MoAg55Al8 (#123) was studied in DFT-r2SCAN, where its bulk modulus equals 107 GPa. NaLiSn3O7 (#2) was studied in r2SCAN+rVV10, where its magnetic moment equals 0.00 μB/atom. Within DFT-r2SCAN, Zr2NiSi4SbTe (#107) is found to have a magnetic moment of 0.00 μB/atom. MgSc2NbN4(201) (#65) was studied in DFT-r2SCAN, where its surface energy equals 1.24 J/m2. Within rev-vdW-DF2, FrRbS (#194) is found to have a density of 5.23 g/cm³ and an energy above competing phases of 51 meV/atom. Ti2VC3 (Immm) was studied in DFT-r2SCAN, where its density equals 5.22 g/cm³, its energy above competing phases equals 22 meV/atom, its cohesive energy equals 6.98 eV/atom and its states at Fermi level equals 0.34 per eV per atom. Within DFT-r2SCAN, BaPd3S (#221) is found to have a magnetic moment of 0.00 μB/atom. Within r2SCAN+rVV10, Al2SbP (#115) (elements: metals) is found to have an energy of the cheapest swap of two unlike atoms of 3.40 eV.